[r2SCAN+rVV10] Zn2GeSiN4 (P2_1, monoclinic): density = 5.56 g/cm3, energy above the lowest-energy combination of other phases = 5 meV per atom, atomisation energy per atom = 4.63 eV atom⁻¹
[r2SCAN+rVV10] CdLi2Ge (Fm-3m, cubic): density = 5.16 g/cm3, energy above the lowest-energy combination of other phases = 67 meV per atom, atomisation energy per atom = 2.41 eV atom⁻¹, total density of states (TDOS) at E_F = 0.31 per eV per atom
[DFT (r2SCAN)] GaPd3 (Pm-3m, cubic): density = 11.02 g/cm3, atomisation energy per atom = 4.23 eV atom⁻¹, total density of states (TDOS) at E_F = 0.827 per eV per atom
[DFT (r2SCAN)] Ca3P2O8 (R-3m, rhombohedral), NSP calculation: density = 3.48 g/cm3, atomisation energy per atom = 5.87 eV atom⁻¹; vs lab value: Ca3P2O8 (phase not stated): cohesive energy = 7278 kJ/mol (298 K, standard enthalpy of atomisation); Ca3P2O8 (γ (tuite structure), R-3m): density = 3.469 g/cm³ (synthetic, X-ray density)
[DFT (r2SCAN)] Ag2Zn(CO3)2 (R-3): density = 5.46 g/cm3, energy above the lowest-energy combination of other phases = 35 meV per atom, atomisation energy per atom = 4.73 eV atom⁻¹
[DFT (r2SCAN)] NiIr3Ge4 (Pm): density = 12.72 g/cm3, energy above the lowest-energy combination of other phases = -1 meV per atom, atomisation energy per atom = 5.53 eV atom⁻¹, total density of states (TDOS) at E_F = 0.31 per eV per atom
[r2SCAN+rVV10] Cd7HgTe8 (F-43m, cubic): density = 6.02 g/cm3, energy above the lowest-energy combination of other phases = 2 meV per atom, atomisation energy per atom = 2.35 eV atom⁻¹
[DFT (r2SCAN)] NiZnAl4 (I4/mcm): density = 4.28 g/cm3, energy above the lowest-energy combination of other phases = 29 meV per atom, atomisation energy per atom = 3.66 eV atom⁻¹, total density of states (TDOS) at E_F = 0.30 per eV per atom
[DFT (r2SCAN)] RuTi15Hf8O48 (P1, triclinic): density = 6.05 g/cm3, energy above the lowest-energy combination of other phases = 43 meV per atom, atomisation energy per atom = 7.02 eV atom⁻¹
[DFT (r2SCAN)] BaRbPS4 (Pnma, orthorhombic): density = 3.17 g/cm3, energy above the lowest-energy combination of other phases = -33 meV per atom, atomisation energy per atom = 3.98 eV atom⁻¹
[DFT-PBEsol] Cr3Si4 (I4/mmm, tetragonal): density = 5.51 g/cm3, energy above the lowest-energy combination of other phases = 53 meV per atom, total density of states (TDOS) at E_F = 0.39 per eV per atom
[r2SCAN+rVV10] Ni3Ta2S8 (Pbam, orthorhombic): density = 5.59 g/cm3, energy above the lowest-energy combination of other phases = -30 meV per atom, atomisation energy per atom = 5.18 eV atom⁻¹
[r2SCANh] La24In7O45(BO3) (Cm), no spin: density = 6.23 g/cm3
[r2SCAN+rVV10] CuErAs2 (P4/nmm, tetragonal): density = 8.78 g/cm3, energy above the lowest-energy combination of other phases = -41 meV per atom, total density of states (TDOS) at E_F = 0.19 per eV per atom
[DFT (r2SCAN)] Ni5P2 (P63cm): density = 7.94 g/cm3, energy above the lowest-energy combination of other phases = 17 meV per atom, atomisation energy per atom = 4.75 eV atom⁻¹, total density of states (TDOS) at E_F = 0.38 per eV per atom; vs lab value: Ni5P2 (phase not stated): density = 7.5 g/cm³
[DFT (r2SCAN)] Co4Mn (I4/m, tetragonal): density = 8.43 g/cm3, energy above the lowest-energy combination of other phases = 106 meV per atom, atomisation energy per atom = 4.41 eV atom⁻¹, total density of states (TDOS) at E_F = 0.67 per eV per atom
[DFT (r2SCAN)] Nb2N (P-3m1, trigonal): density = 8.08 g/cm3, atomisation energy per atom = 6.80 eV atom⁻¹, total density of states (TDOS) at E_F = 0.398 per eV per atom; vs lab value: Nb2N (hexagonal close-packed, P63/mmc): density = 8.08 g/cm³ (pycnometry)
[DFT (r2SCAN)] ScBiO3 (R3c, rhombohedral): density = 7.29 g/cm3, atomisation energy per atom = 5.49 eV atom⁻¹
[DFT (r2SCAN)] CoCrP (Pnma, orthorhombic): density = 6.84 g/cm3, energy above the lowest-energy combination of other phases = -125 meV per atom, atomisation energy per atom = 4.42 eV atom⁻¹, total density of states (TDOS) at E_F = 0.49 per eV per atom
[DFT (r2SCAN)] ZnNi2Sr (Pmma, orthorhombic): density = 6.10 g/cm3, energy above the lowest-energy combination of other phases = 16 meV per atom, atomisation energy per atom = 3.30 eV atom⁻¹, total density of states (TDOS) at E_F = 0.65 per eV per atom
[DFT (r2SCAN)] Al47RuSc16 (I4/mmm, tetragonal): density = 3.18 g/cm3, energy above the lowest-energy combination of other phases = 13 meV per atom, atomisation energy per atom = 4.23 eV atom⁻¹, total density of states (TDOS) at E_F = 0.35 per eV per atom
[r2SCAN+U] V2TiO6 (Cm, monoclinic): density = 4.15 g/cm3, energy above the lowest-energy combination of other phases = 91 meV per atom
[DFT (r2SCAN)] RuMnLu (Imma, orthorhombic): density = 10.65 g/cm3, energy above the lowest-energy combination of other phases = -33 meV per atom, atomisation energy per atom = 4.98 eV atom⁻¹, total density of states (TDOS) at E_F = 0.66 per eV per atom
[DFT (r2SCAN)] CaCu9Ga2 (I41/amd): density = 7.56 g/cm3, energy above the lowest-energy combination of other phases = 26 meV per atom, atomisation energy per atom = 3.69 eV atom⁻¹, total density of states (TDOS) at E_F = 0.37 per eV per atom